- one H2O molecule on free-standing monolayer h-BN with a ten-atom hole (two fused rings) whose 8 rim atoms each carry one H, TS for traversing the defect, its two faces distinct once relaxed, one named upper by convention: HSE06-D3(BJ) on r²SCAN+rVV10 geometries (remark: the molecule can also react with the sheet) calculated gap between the filled and empty levels at Γ (in a periodic sheet of 94 atoms) 5.45 eV
- single He atom on a pristine freestanding hexagonal SiO2 bilayer, at the penetration transition state: HSE06-D3(BJ) on r²SCAN+rVV10 geometries calculated gap between the filled and empty levels at Γ (in a periodic sheet of 84 atoms) 7.37 eV
- single S atom on a pristine freestanding 1H-WS2 monolayer, as landed: HSE06-D3(BJ) on r²SCAN+rVV10 geometries calculated gap between the filled and empty levels at Γ (in a periodic sheet of 81 atoms) 2.28 eV
- single Ne atom on a pristine freestanding 1H-WSe2 monolayer, at the penetration transition state: HSE06-D3(BJ) on r²SCAN+rVV10 geometries calculated gap between the filled and empty levels at Γ (in a periodic sheet of 81 atoms) 1.31 eV
- one He atom on free-standing monolayer 1H-WS2 with two S vacancies, one in each face and as close as they can be, at the penetration transition state: HSE06-D3(BJ) on r²SCAN+rVV10 geometries (remark: bonds of the sheet break open) calculated gap between the filled and empty levels at Γ (in a periodic sheet of 79 atoms) 1.09 eV
- one He atom on free-standing monolayer 1H-WSe2 with two Se vacancies, one in each face and as close as they can be, in the van der Waals well: HSE06-D3(BJ) on r²SCAN+rVV10 geometries calculated gap between the filled and empty levels at Γ (in a periodic sheet of 79 atoms) 1.68 eV
- one NH3 molecule on free-standing pristine hexagonal bilayer SiO2, at the transition state for passing through: HSE06-D3(BJ) on r²SCAN+rVV10 geometries calculated gap between the filled and empty levels at Γ (in a periodic sheet of 84 atoms) 6.13 eV
- one Ar atom on free-standing pristine monolayer InSe, at the transition state for passing through: HSE06-D3(BJ) on r²SCAN+rVV10 geometries calculated gap between the filled and empty levels at Γ (in a periodic sheet of 64 atoms) 2.25 eV
- one B atom on free-standing monolayer h-BN with a divacancy, at the transition state for passing through: r²SCAN+rVV10 (remark: changing places with one of the sheet's atoms may be far easier) calculated gap between the filled and empty levels at Γ (in a periodic sheet of 70 atoms) 1.46 eV
- single Ne atom on a pristine freestanding 1H-MoS2 monolayer, at the penetration transition state: HSE06-D3(BJ) on r²SCAN+rVV10 geometries calculated gap between the filled and empty levels at Γ (in a periodic sheet of 81 atoms) 1.35 eV
- one He atom on free-standing pristine monolayer 1T-PtSe2, in its physisorption well: HSE06-D3(BJ) on r²SCAN+rVV10 geometries calculated gap between the filled and empty levels at Γ (in a periodic sheet of 48 atoms) 1.93 eV
- one O2 molecule on free-standing monolayer 1H-WS2 with two S vacancies, one in each face and as close as they can be, dissociated and chemisorbed: HSE06-D3(BJ) on r²SCAN+rVV10 geometries (remark: one such state, which may not be the lowest) calculated gap between the filled and empty levels at Γ (in a periodic sheet of 79 atoms) 2.23 eV
- one Ar atom on free-standing monolayer 1H-WS2 with two S vacancies, one in each face and as close as they can be, in the van der Waals well: HSE06-D3(BJ) on r²SCAN+rVV10 geometries calculated gap between the filled and empty levels at Γ (in a periodic sheet of 79 atoms) 1.82 eV
- one Ar atom on free-standing monolayer h-BN with a divacancy, at the penetration transition state: HSE06-D3(BJ) on r²SCAN+rVV10 geometries (remark: bonds of the sheet break open) calculated gap between the filled and empty levels at Γ (in a periodic sheet of 70 atoms) 3.58 eV
- one H2 molecule on free-standing pristine monolayer InSe, in its well within the opening: HSE06-D3(BJ) on r²SCAN+rVV10 geometries calculated gap between the filled and empty levels at Γ (in a periodic sheet of 64 atoms) 2.33 eV
- single chlorine atom on an unsupported h-BN monolayer missing one boron atom, at the penetration transition state: HSE06-D3(BJ) on r²SCAN+rVV10 geometries calculated gap between the filled and empty levels at Γ (in a periodic sheet of 71 atoms) 2.58 eV